Computed values

Within vdW-DF-C09, a (110) film of cobalt disilicide (thickness ≈ 9 Å) is found to have a density of states within about 0.2 eV of the Fermi level of 0.561 states/eV per atom.